| Formula | Symmetry | Theory | Bulk modulus K [GPa] |
|---|---|---|---|
| Ta5NbW6 | Immm | r²SCAN | 254 |
| orthorhombic RhFeLa2Ge4 | Amm2, orthorhombic | r²SCAN | 94 |